{"formula": "InGa3Se2S2", "sg": "Pm", "case": "sheet, 1 layer", "xc": "HSE06@PBE", "calculated E_g [eV]": 2.81}
{"formula": "Te", "sg": "Pm-3m", "case": "(001) surface, 19.2 Å film", "xc": "DFT (LDA)", "calculated E_g [eV]": 0.00, "lab value": "bulk Te (P3121): band gap 0.34 eV (crystalline Te)"}